DFT results

## YFe2B2 (I4/mmm, tetragonal)
r2SCAN meta-GGA results
remark: the magnetic order is undecided
maximum on-site magnetic moment: 1.70 μ_B
saturation magnetic polarisation J_s: 0.58 T
magnitude of the spin polarisation of the Fermi-level density of states: 5 %
E(lowest non-FM order) − E(FM): 0.0 meV per magnetic atom

## BaRhO3 (R-3c)
r2SCAN meta-GGA results
maximum on-site magnetic moment: 0.50 μ_B
saturation magnetic polarisation J_s: 0.18 T
magnitude of the spin polarisation of the Fermi-level density of states: 83 %
E(lowest non-FM order) − E(FM): 5 meV per magnetic atom

## FeAsSe (P212121)
r2SCAN meta-GGA results
maximum on-site magnetic moment: 1.06 μ_B
saturation magnetic polarisation J_s: 0.00 T
magnitude of the spin polarisation of the Fermi-level density of states: 0.0 %
E(lowest non-FM order) − E(FM): -19 meV per magnetic atom

## Sr3La2Mn2O9 (I4mm, tetragonal)
r2SCAN+U results
remark: the magnetic order is undecided
maximum on-site magnetic moment: 3.35 μ_B
saturation magnetic polarisation J_s: 0.41 T
magnitude of the spin polarisation of the Fermi-level density of states: 100 %
E(lowest non-FM order) − E(FM): 4 meV per magnetic atom

## AgAlF5 (C2/c, monoclinic)
r2SCAN meta-GGA results
maximum on-site magnetic moment: 0.61 μ_B
saturation magnetic polarisation J_s: 0.00 T
E(lowest non-FM order) − E(FM): -5 meV per magnetic atom

## CoFeO(AsO4) (C2/c, monoclinic)
r2SCAN+U results
maximum on-site magnetic moment: 3.96 μ_B
saturation magnetic polarisation J_s: 0.00 T
E(lowest non-FM order) − E(FM): -63 meV per magnetic atom

## AlCrF5 (C2/c, monoclinic)
r2SCAN+U results
maximum on-site magnetic moment: 3.10 μ_B
saturation magnetic polarisation J_s: 0.55 T

## EuNbB4 (P6/mmm, hexagonal)
r2SCAN meta-GGA results
maximum on-site magnetic moment: 6.52 μ_B
saturation magnetic polarisation J_s: 0.00 T
magnitude of the spin polarisation of the Fermi-level density of states: 0.0 %
E(lowest non-FM order) − E(FM): -20 meV per magnetic atom